Calculated properties

With r2SCAN+D3(BJ)-ATM, we obtain for a Si-for-In substitution (SiIn) (site 2 of 5) in In₅Al₂P₇ (space group P1) (1-in-10 replacement) (remark: doubtful) a ΔE_sub of 1.38 eV.
Calculations on neutral Cu in an interstitial position (Cuᵢ) in ordered Hf₀.₅Ti₀.₅Se₁.₅Te₀.₅ (space group P2₁/m) (cell size N_atoms = 24) with EV93 yield a DOS within ~0.4 eV of EF of 0.434 states/eV per atom.
With optPBE-vdW, we obtain for the (010) Ag₅Cu₄ surface (space group Fmmm) (film thickness 8.1 Å) a workfunction of 4.54 eV.
Calculations on a neutral As vacancy (VAs) (site 3 of 3) in La₂Co₃PtAs₄ (space group P4̄m2) (30-atom supercell, elemental reference states) with DFT-r2SCAN yield a defect formation energy of 3.82 eV.
With DFT-PBEsol, we obtain for Ir₃Rh₃Ti₂ (space group Pmmm) an average volume per atom of 13.9 A^3/atom.
With DFT-HSE06, we obtain for a neutral Pd vacancy (VPd) in La₂PdSi₃ (space group P6/mmm) (24-atom supercell, elemental reference states) (remark: doubtful: it includes the strain energy of another functional's geometry) a defect formation energy of 2.75 eV.
Calculations on a neutral Si vacancy in Ta2Si (space group Pnma) (24-atom cell, Si-rich) with OFR2 (remark: doubtful: it includes the strain energy of another functional's geometry) yield a defect formation energy of 3.51 eV.
With WC, we obtain for the (112̄0) Li₄BaAs₂ surface (space group R3̄m) (film thickness 11.1 Å) an electron affinity (EA) of 2.78 eV.
With DFT-PBEsol, we obtain for AuCu2Zn (space group Pmm2) a ΔEf of -0.10 eV/atom.
Calculations on Ag substituting for In in AuIn2 (space group Fm-3m) (1 in 16) with DFT (LDA) yield a DOS within ~0.4 eV of EF of 0.352 states/eV per atom.
With MACE-MPA-0 (machine-learned potential), we obtain for Ti₂W₂Co₂NiPt (space group Cmmm) an average volume per atom of 13.8 A^3/atom.
Calculations on YSeO₃F (space group P2₁/m) with DFT-PBEsol yield a ΔEf of -2.47 eV/atom.